Calculated properties

crystal	space group	functional	result
VNiGe	P63/mmc	DFT-r2SCAN	nearest neighbours (Ni–Ge) 2.37 Å; nearest neighbours (V–V) 2.65 Å
Ca$_{2}$Hg	Pnma	DFT-r2SCAN	nearest neighbours (Ca–Hg) 3.16 Å